DFT results

LAK predicts that YPd2Al [P6_3/mmc] has a mean density of states in a window of roughly ±0.4 eV centred on E_F of 0.523 states/eV per atom.
HSE06 hybrid DFT gives S-site P (P_S) in V5S4 [I4/m] (substitution level 1/12) a mean density of states in a window of roughly ±0.4 eV centred on E_F of 0.404 states/eV per atom.
HSEsol gives a neutral Y monovacancy (V_Y) (next to 12 Mg and 4 Y) in CaMg8Y3 [P3m1] (36-site supercell) a mean density of states in a window of roughly ±0.4 eV centred on E_F of 0.715 states/eV per atom.
GFN1-xTB (tight binding) gives a neutral native Nb interstitial (Nb_i) in Nb3SnS6 [P6_322] (40-site supercell) a mean density of states in a window of roughly ±0.4 eV centred on E_F of 0.744 states/eV per atom.
vdW-DF2 predicts that a neutral native Co interstitial (Co_i) in IrCoPbO6 [P312] (27-site supercell) (remark: doubtful: the cells may be in different spin or electronic states, so their differences needn't come from the stated change) has a mean density of states in a window of roughly ±0.4 eV centred on E_F of 0.515 states/eV per atom.
DFT-LDA gives Sc6AgTe2 [P-62m] a mean density of states in a window of roughly ±0.4 eV centred on E_F of 1.163 states/eV per atom.
SOGGA gives V substituting for Ti in YTi2Co3 [P4/mmm] (1 in 8) a mean density of states in a window of roughly ±0.4 eV centred on E_F of 1.001 states/eV per atom, a spin polarization near the Fermi level of 3.18 %, a net magnetic moment of the simulation cell (spin only) of 6.54 Bohr magnetons and a largest single-site spin moment (m_max) of 0.814 Bohr magnetons.
DFT (PBEsol) predicts that Sc5SnTe5 [C2/m] has a mean density of states in a window of roughly ±0.4 eV centred on E_F of 0.304 states/eV per atom, a polycrystalline shear modulus in the Voigt-Reuss-Hill approximation of 35.09 GPa, a Young's modulus (Voigt–Reuss–Hill average) of 86.99 GPa, a Voigt-Reuss-Hill Poisson ratio ν_VRH of 0.239, a longitudinal acoustic velocity (polycrystalline average) of 4.257 km/s and a polycrystalline transverse sound velocity of 2.492 km/s.
HSE06 hybrid DFT gives Ti-site Zr (Zr_Ti) in Ti2InS [R-3m] (substitution level 1/14) a mean density of states in a window of roughly ±0.4 eV centred on E_F of 0.590 states/eV per atom.
HSEsol gives Ga-site Sn (Sn_Ga) in BaRh2GaAs [I4mm] (substitution level 1/5) a mean density of states in a window of roughly ±0.4 eV centred on E_F of 0.250 states/eV per atom.
r2SCAN meta-GGA predicts that Al-site Pb (Pb_Al) in Zr3CuAl3Si2 [P31m] (substitution level 1/9) has a mean density of states in a window of roughly ±0.4 eV centred on E_F of 0.386 states/eV per atom.
r2SCAN+rVV10 gives Zr6MnIn2 [P-62m] a mean density of states in a window of roughly ±0.4 eV centred on E_F of 1.024 states/eV per atom.
TM gives Pd-site Cd (Cd_Pd) (9-fold site) in Pd3Te2 [Cmcm] (8.33% Cd-doped) a mean density of states in a window of roughly ±0.4 eV centred on E_F of 0.498 states/eV per atom.
r2SCAN+SOC gives A15 trimolybdenum silicide [Pm-3n] a mean density of states in a window of roughly ±0.4 eV centred on E_F of 0.462 states/eV per atom.
HISS predicts that FeTi2Si2 [C2/m] (remark: doubtful: the average over energy may be far from the value at the Fermi level itself, and can even change the other way) has a mean density of states in a window of roughly ±0.4 eV centred on E_F of 0.294 states/eV per atom.
rev-vdW-DF2 predicts that Ti2NbAl9 [C2/m] has a mean density of states in a window of roughly ±0.4 eV centred on E_F of 0.359 states/eV per atom.
rVV10 gives Te-site Br (Br_Te) (site 3 of 3) in ordered Hf0.75Zr0.25S1.25Te0.75 [P3m1] (substitution level 1/12) a mean density of states in a window of roughly ±0.4 eV centred on E_F of 0.307 states/eV per atom.
DFT-LDA predicts that Hg substituting for In in RhCu2In [P4/mmm] (1 in 8) has a mean density of states in a window of roughly ±0.4 eV centred on E_F of 0.305 states/eV per atom.
HSE06 hybrid DFT gives Ge-site As (As_Ge) in Ti2Co3Ge [P6_3/mmc] (substitution level 1/6) a mean density of states in a window of roughly ±0.4 eV centred on E_F of 0.588 states/eV per atom.
HSE06 hybrid DFT predicts that MgLaY [I4mm] has a mean density of states in a window of roughly ±0.4 eV centred on E_F of 0.993 states/eV per atom.
r2SCAN meta-GGA predicts that Y6P2Sb3As [Cm] has a mean density of states in a window of roughly ±0.4 eV centred on E_F of 0.139 states/eV per atom and a formation energy referenced to the P-3m1 phases of Y3PSb2 and Y3PAs2 of 11.06 meV/atom.
r2SCAN meta-GGA predicts that Pd2In [Pnma] has a mean density of states in a window of roughly ±0.4 eV centred on E_F of 0.389 states/eV per atom.
vdW-DF-C09 predicts that Nb5Ru6Pt [C2/m] has a mean density of states in a window of roughly ±0.4 eV centred on E_F of 0.782 states/eV per atom.
WC predicts that C-site B (B_C) (site 2 of 2) in Ta4AuC3 [P6_3/mmc] (16.7% B-doped) has a mean density of states in a window of roughly ±0.4 eV centred on E_F of 0.405 states/eV per atom.